Calculated properties

formula	symmetry	system	theory	remark	result
Ru(0001), with a quarter layer of O in hcp hollows (2×2)	-	C atom (in C8H10O2Ru; bonded to 3 C and Ru; one of 2 alike) of the adsorbed product of the step Ru(dmbd)(CO)3 → Ru(dmbd)(CO)2* + CO* (dmbd = 2,3-dimethylbutadiene), coverage 0.99 per nm²	r²SCAN ΔSCF on r²SCAN+rVV10 geometries	not checked against measurements; the product may have lower forms	core-level C 1s binding-energy shift (relative to C bonded to 3 C and Ru in gaseous Ru(dmbd)(CO)3, after adding the adsorbate-free surface's work function) -1.35 eV; initial-state part of the C 1s shift (relative to C bonded to 3 C and Ru in gaseous Ru(dmbd)(CO)3, after adding the adsorbate-free surface's work function) 0.64 eV; final-state (screening) part of the C 1s shift (relative to C bonded to 3 C and Ru in gaseous Ru(dmbd)(CO)3, after adding the adsorbate-free surface's work function) -1.99 eV
bare W(110) surface	-	HfCl4 adsorbed on a full inhibitor layer of 1,2,4-triazole (bound by triazole → C2H3N3*; 2.7 per nm²), 1.48 nm² cell, gas at 10 Pa	transition-state theory on r²SCAN+rVV10	not checked against measurements; with estimated vibrations	log10 of the equilibrium fractional coverage by the intact molecule, ignoring reactions (250 °C) 0.0
the Al adatom on Al-terminated D022 Al3Hf(112)	-	top atoms shifted to the lowest form found in the cut's own cell	r2SCAN	this method missed its lab check on pure metals' adatoms; uses lower magnetic states in which it wasn't relaxed	migration barrier (along [11-1]) 0.96 eV; activation energy of diffusion, formation plus migration (along [11-1], stoichiometric crystal at 300 °C) 1.50 eV; migration barrier (across [11-1]) 0.82 eV; activation energy of diffusion, formation plus migration (across [11-1], stoichiometric crystal at 300 °C) 1.36 eV
amorphous Al2O3 with 7.2 OH per nm²	-	reaction EtI → I* + C2H5* (EtI = iodoethane), 1.11 nm² cell, gas at 10 Pa	transition-state theory on rev-vdW-DF2//r²SCAN+rVV10	this method missed its lab check on sticking probabilities; one patch of a glass that a learned potential made; other bonds change too; the slab has a lower form; with estimated vibrations	log10 of the rate constant of the reaction from the adsorbed state in s⁻¹ (250 °C) -0.3
reaction SiClN(C(CH3)(NCH3))(CH3)* → Me-amd* + SiCl* on Sc/Si-terminated ScSi(010) (axes c < a < b)	-	Me-amd: N,N'-dimethylacetamidinate	optB88-vdW//rev-vdW-DF2	not checked against measurements; the program warned about an electronic state; a bond is so stretched that an adsorbate may be little more than its pieces	reaction energy (each species adsorbed separately) -1.07 eV
α-cristobalite SiO2(101) with 4.9 single silanols per nm²	-	etch step (*O)2Si(OH)2 + H2O(g) + NH3(g) → (*O)Si(OH)3 + *OH + NH3(g) (H2O breaking the Si-O back bond, with NH3 as the proton's relay; once the site has reacted with 1 H2O), 1.63 nm² cell	r²SCAN+rVV10	the saddle covers only a later part of the step; so low a frequency is only rough	lower bound on the transition state's imaginary frequency 98 cm-1
gas-phase dissociative ionization e⁻ + TeCl(OiPr) → TeCl + OiPr⁺ (rearranged) + 2 e⁻	-	-	B2GP-PLYP-D3(BJ)//ωB97X-D3(BJ)	not checked against measurements	thermochemical threshold energy at 0 K 7.95 eV
β-phase Si3N4(0001) with surface group densities of 6.0 nm⁻² (NH2) and 6.0 nm⁻² (NH)	-	reaction N-H* + MoCl5 → N-MoCl4* + HCl (first ligand exchange), 1.50 nm² cell	RPBE//r²SCAN+rVV10	r2SCAN+rVV10 missed its lab check on barriers; a lower path may exist	activation barrier (from the adsorbed state) 0.65 eV; transition-state energy (relative to the separated reactants) 0.60 eV; reverse barrier (from an intermediate) 0.25 eV
monoclinic HfO2	P21/c	oxygen vacancy paired with carbon on the oxygen site, charge -2, on the O site with 4 Hf at 2.14 to 2.25 Å, atom: O with 3 Hf at 1.99 to 2.16 Å, 2.6 Å from the defect	HSE06 ΔSCF on r²SCAN geometries	such values missed their lab check	core-level O 1s binding-energy shift (relative to the same site in the perfect crystal) -0.84 eV; core-level O 1s binding-energy shift (relative to the mean over O's sites in the perfect crystal) -1.10 eV
initially bare Si(100), with buckled dimers (p(2×2)), then modified (added Cl: 6.8 per nm²)	-	recoil ejection of Cl from the surface, kick along the outward normal to the Cl atom, which has 1 Cl-Si bond to the surface and is outermost, 1.18 nm² cell at 0 K, one trajectory after a recoil of 5.109 eV	r²SCAN molecular dynamics	-	rise of the Cl (at 10.13 fs) 0.51 Å; rise of the Cl (at 22.52 fs) 1.04 Å; rise of the Cl (at 38.03 fs) 1.57 Å; rise of the Cl (at 58.63 fs) 2.08 Å; rise of the Cl (at 82.47 fs) 2.53 Å
Pca2₁ HfO2 with 6.25% Al on cation sites, compensated by vacancies on 1.56% of O sites	-	(001) film at -2% biaxial strain, one quasi-random Hf30Al2O63 cell, lowest unconstrained path found for polarization reversal in 32 formula units	r2SCAN	not checked against measurements; the path passes a structure below both polar states	switching barrier 37.0 meV per formula unit
Ba2Mg3Si4	C2/m	r2SCAN structure, axes b < a < c	HSE06	-	mean Fermi velocity 4.15 ×10⁵ m/s
aqueous conversion of [B(O2)(OH)3]²⁻ (tetrahedral, singlet, ligand bound by 1 O) to [BO(O2)(OH)]²⁻ (trigonal planar, singlet, ligand bound by 1 O)	-	balanced by liquid water; ligand, in any protonation state: peroxide	r²SCAN-D4/SMD//B3LYP-D4 with no outer waters	not checked against measurements	standard Gibbs energy change at 25 °C -3.0 kJ/mol
gas-phase dissociation SiMeBr3⁻ → SiMeBr2⁻ + Br	-	-	ωB97M-V//ωB97X-D3(BJ)	not checked against measurements	dissociation energy at 0 K 2.19 eV
wurtzite-type CoO(0001) surface with a bridging OH coverage of 5.7 nm⁻² (model of the native oxide of Co)	-	reaction Ru(EtCp)2 → C14H17Ru* + H* (by C-H scission, and then H2O leaves to the gas; Ru(EtCp)2 = bis(ethylcyclopentadienyl)ruthenium) at a full inhibitor layer of aniline (bound by aniline + OH* → C6H6N* + H2O; 3.6 per nm²), less one molecule per cell,, 1.40 nm² cell, gas at 10 Pa	transition-state theory on rev-vdW-DF2//r²SCAN+rVV10	not checked against measurements; an unconfirmed saddle; other bonds change too; the reference layer relaxed to a lower form; this method nearly closes the oxide's gap; with estimated vibrations	log10 of the net rate per site in s⁻¹, ignoring competing reactions (150 °C) -17.3; log10 of the net rate per site in s⁻¹, ignoring competing reactions (250 °C) -13.5; log10 of the net rate per site in s⁻¹, ignoring competing reactions (350 °C) -10.9
Zn at the fcc Cu Σ13 (320)[001] symmetric tilt boundary	-	substituting on the most open Cu site, one solute atom per 0.69 nm²	r2SCAN	this method missed its lab check	segregation energy from a substitutional site in bulk Cu (negative if bound) -0.18 eV
aqueous-phase reaction of Si(OH)2F-OH with HF and H3O⁺ that breaks the Si–O bond	-	3 further explicit waters, etchant at 1 mol/L, its parts already together, associative path	LC-ωPBE-D3(BJ)/SMD//B3LYP-D4	this method missed its lab check; the change with temperature is unreliable	log10 of the Eyring rate per bond in s⁻¹ (80 °C, 1 mol/L of preassociated etchant) 3.6
TiP-type HfP	-	-	RPBE//rev-vdW-DF2	not checked against measurements	harmonic free energy of formation at 200 °C (from solid Hf and black phosphorus) -1.255 eV/atom; harmonic free energy of formation at 300 °C (from solid Hf and black phosphorus) -1.249 eV/atom; harmonic free energy of formation at 400 °C (from solid Hf and black phosphorus) -1.244 eV/atom
gaseous IrClBr2⁻	-	doublet, anion of: dibromochloroiridium	r²SCAN-D4//ωB97X-D3(BJ)	a ground state's spin is unsure	electronic energy of the quartet relative to the doublet 0.05 eV
HfSi	Pnma	0.2 at.% excess Hf	PBEsol + transition-state theory with r²SCAN vibrations	the same calculation in r2SCAN missed its lab check on diffusion in compounds; a lower path may exist	Arrhenius activation energy at 300 °C of the net-transport (not tracer) diffusivity of Si (along b) 1.18 eV; log10 of the net-transport (not tracer) diffusivity of Si in cm²/s at 100 °C (along b) -19.3; log10 of the net-transport (not tracer) diffusivity of Si in cm²/s at 300 °C (along b) -13.8; log10 of the net-transport (not tracer) diffusivity of Si in cm²/s at 400 °C (along b) -12.2
wurtzite GaN doped with 8.33% B on the cation sites	-	(0001) film at -1% biaxial strain, one quasi-random Ga44B4N48 cell, lowest unconstrained path found for polarization reversal in 48 formula units	r2SCAN	not checked against measurements	switching barrier 114.0 meV per formula unit
the aqueous cleavage of the Si-O bond of Si(OSiH3)2F-OSiH3 (a cluster model of SiO2) by water (helped by H3PO4)	-	3 further explicit waters, etchant at 1 mol/L, associative path	ωB97M-V/SMD//B3LYP-D4	this method missed its lab check; in ωB97M-V/SMD it lies below a neighboring minimum, so is no barrier from that side	Gibbs energy of the second transition state relative to the separated reactants (H transfer, 25 °C) 57.0 kJ/mol; Gibbs energy of the third transition state relative to the separated reactants (H transfer, 25 °C) 61.9 kJ/mol; Gibbs energy of the fourth transition state relative to the separated reactants (Si-O breaks, 25 °C) 57.7 kJ/mol
Al	Fm-3m	Cu-O pair (Cu on Al's site and interstitial O), 108-site supercell	r2SCAN	not checked against measurements; may not be converged with the k-mesh; only an order of magnitude, with no vibrational entropy	log10 of the equilibrium pairing constant (the pairs' concentration over the product of the lone atoms', all per host atom, in dilute solution at 100 °C) 1.7; log10 of the equilibrium pairing constant (the pairs' concentration over the product of the lone atoms', all per host atom, in dilute solution at 400 °C) 1.5
pristine Co(0001)	-	F atom (in F5Mo; bonded to Mo) of the adsorbed product of the step MoF6 → MoF5* + F*, coverage 1.19 per nm²	r²SCAN on r²SCAN+rVV10 geometries	the product may have lower forms	Bader charge of F (ground state) -0.58 e; Bader charge of F (with the core hole, counting its charge) 0.03 e; adsorbate's gain of Bader electrons with the core hole (which overstates the charge transfer) 0.85